{"formula": "Cu2Al(001) surface", "sg": "I41/amd", "case": "slab thickness = 22.2 Å", "xc": "r2SCAN+D3(BJ)-ATM", "DOS within ~0.2 eV of E_F [states/eV per atom]": 0.271}
{"formula": "Y3Se2", "sg": "R-3c", "xc": "GGA-PBEsol", "DOS within ~0.2 eV of E_F [states/eV per atom]": 0.835}
{"formula": "AuPd2InSn2(11-20) surface", "sg": "P-3m1", "case": "slab thickness = 9.1 Å", "xc": "r2SCAN+SOC", "DOS within ~0.2 eV of E_F [states/eV per atom]": 0.407}
{"formula": "Ba2As", "sg": "I4/mmm", "xc": "GGA-PBEsol", "DOS within ~0.2 eV of E_F [states/eV per atom]": 0.619}
{"formula": "CaTaGe", "sg": "P4/nmm", "case": "(101) surface, 7.2 Å film", "xc": "r2SCAN+SOC", "DOS within ~0.2 eV of E_F [states/eV per atom]": 0.625}
{"formula": "W3Mo2(010) surface", "sg": "Fmmm", "case": "slab thickness = 4.5 Å", "xc": "GGA-PBEsol", "DOS within ~0.2 eV of E_F [states/eV per atom]": 0.990}
{"formula": "Sc2Pt2Ga3Al", "sg": "Cm", "xc": "GGA-PBEsol", "DOS within ~0.2 eV of E_F [states/eV per atom]": 0.381, "G_Hill [GPa]": 57.80, "Young's modulus E in the Hill approximation [GPa]": 150.8, "isotropic Poisson ratio (VRH)": 0.305, "v_L (polycrystal) [km/s]": 4.806, "polycrystalline transverse sound velocity [km/s]": 2.547}
{"formula": "In5P4As", "sg": "R-3m", "xc": "GGA-PBEsol", "remark": "doubtful", "DOS within ~0.2 eV of E_F [states/eV per atom]": 0.450}
{"formula": "Ta4W3(010) surface", "sg": "Cm", "case": "slab thickness = 4.8 Å", "xc": "GGA-PBEsol", "DOS within ~0.2 eV of E_F [states/eV per atom]": 1.074}
{"formula": "Mn2Fe2Co", "sg": "R3m", "case": "(11-20) surface, 3.6 Å film", "xc": "HISS", "DOS within ~0.2 eV of E_F [states/eV per atom]": 0.144, "spin polarization near E_F [%]": 52.83, "max. atomic spin moment m_s [μB]": 4.096}
{"formula": "Rb2TaF2Br4", "sg": "C2/m", "case": "(110) surface, 17.8 Å film", "xc": "r²SCAN", "DOS within ~0.2 eV of E_F [states/eV per atom]": 0.515}
{"formula": "Hf2ZrNi(110) surface", "sg": "P4/mmm", "case": "slab thickness = 8.9 Å", "xc": "WC", "DOS within ~0.2 eV of E_F [states/eV per atom]": 1.042}
{"formula": "La2NiGaSi2(100) surface", "sg": "Imm2", "case": "slab thickness = 8.3 Å", "xc": "r²SCAN", "DOS within ~0.2 eV of E_F [states/eV per atom]": 0.591}
{"formula": "Pd2Te2SeS", "sg": "P3m1", "case": "sheet, 2 layers thick", "xc": "LDA", "DOS within ~0.2 eV of E_F [states/eV per atom]": 0.427}
{"formula": "IrRh(100) surface", "sg": "Pmmn", "case": "slab thickness = 12.1 Å", "xc": "rev-vdW-DF2", "remark": "doubtful", "DOS within ~0.2 eV of E_F [states/eV per atom]": 1.383}
{"formula": "VPt8(110) surface", "sg": "I4/mmm", "case": "slab thickness = 17.6 Å", "xc": "r²SCAN", "DOS within ~0.2 eV of E_F [states/eV per atom]": 1.026}
{"formula": "PdCu2Al(110) surface", "sg": "F-43m", "case": "slab thickness = 4.2 Å", "xc": "GGA-PBEsol", "DOS within ~0.2 eV of E_F [states/eV per atom]": 0.379}
{"formula": "LaYAu4(101) surface", "sg": "P4/mmm", "case": "slab thickness = 10.4 Å", "xc": "mTASK", "DOS within ~0.2 eV of E_F [states/eV per atom]": 0.382}
{"formula": "Nb4W3Mo2(10-10) surface", "sg": "P-3m1", "case": "slab thickness = 15.6 Å", "xc": "GGA-PBEsol", "DOS within ~0.2 eV of E_F [states/eV per atom]": 0.739}
{"formula": "TaCu2Al", "sg": "P4mm", "xc": "WC", "DOS within ~0.2 eV of E_F [states/eV per atom]": 0.364, "mean carrier speed at the Fermi energy [10⁵ m/s]": 5.941}
{"formula": "MnP-type PdSi(110) surface", "sg": "Pnma", "case": "slab thickness = 5.8 Å", "xc": "r²SCAN", "DOS within ~0.2 eV of E_F [states/eV per atom]": 0.413}
{"formula": "Ta3V2C5", "case": "(100) film, about 9 Å thick ({211} on the underlying cubic axes)", "xc": "rev-vdW-DF2", "DOS within ~0.2 eV of E_F [states/eV per atom]": 0.383}
{"formula": "Rh3BSn(100) surface", "sg": "I4/mcm", "case": "slab thickness = 11.4 Å", "xc": "r2SCAN-L", "DOS within ~0.2 eV of E_F [states/eV per atom]": 0.427}
{"formula": "Sc2PtPd(110) surface", "sg": "Fm-3m", "case": "slab thickness = 11.5 Å", "xc": "r2SCAN+SOC", "DOS within ~0.2 eV of E_F [states/eV per atom]": 0.610}
{"formula": "Hf2NiSi2(010) surface", "sg": "C2/m", "case": "slab thickness = 3.8 Å", "xc": "GGA-PBEsol", "DOS within ~0.2 eV of E_F [states/eV per atom]": 0.803}
{"formula": "LaCuGe2(001) surface", "sg": "Cmcm", "case": "slab thickness = 8.4 Å", "xc": "GGA-PBEsol", "DOS within ~0.2 eV of E_F [states/eV per atom]": 0.514}
{"formula": "Ru3NiAl6(010) surface", "sg": "Amm2", "case": "slab thickness = 4.3 Å", "xc": "LDA", "remark": "doubtful", "DOS within ~0.2 eV of E_F [states/eV per atom]": 0.706}
{"formula": "NpSi(001) surface", "sg": "Cmcm", "case": "slab thickness = 10.2 Å", "xc": "HSE06", "DOS within ~0.2 eV of E_F [states/eV per atom]": 0.495}
{"formula": "CoPt2Ni3(010) surface", "sg": "Cm", "case": "slab thickness = 6.6 Å", "xc": "r²SCAN", "DOS within ~0.2 eV of E_F [states/eV per atom]": 0.774, "max. atomic spin moment m_s [μB]": 2.218}
{"formula": "Pd4In3Al", "sg": "P4/mmm", "case": "(110) surface, 11.1 Å film", "xc": "SOGGA", "DOS within ~0.2 eV of E_F [states/eV per atom]": 0.394}
{"formula": "VPt3", "sg": "P21/m", "case": "(001) surface, 8.9 Å film", "xc": "r²SCAN", "remark": "doubtful", "DOS within ~0.2 eV of E_F [states/eV per atom]": 0.894, "spin polarization near E_F [%]": 20.62, "max. atomic spin moment m_s [μB]": 1.624}
{"formula": "HfTaSi", "case": "(001) film, thickness ≈ 7 Å, indices referred to the ordered cell", "xc": "WC", "DOS within ~0.2 eV of E_F [states/eV per atom]": 0.595}